Task: estimate the BEEF-vdW on rev-vdW-DF2 geometries result for an ordered monolayer of the silanetriol C6H7F9O3Si (O-H* + R-Si(OH)3 → O-Si(OH)2R* + H2O, R = 1H,1H,2H,2H-perfluorohexyl) on OH-terminated α-quartz SiO2(0001) with 9.7 geminal OH groups per nm² (remark: this kind of calculation missed its lab check; the silanes aren't cross-linked).
Answer: surface coverage giving the lowest energy per molecule, out of 2.44 and 3.25 2.44 molecules/nm²